Simulation summary

1. Mn13Ge2 [P-1]: r²SCAN formation enthalpy -0.04 eV/atom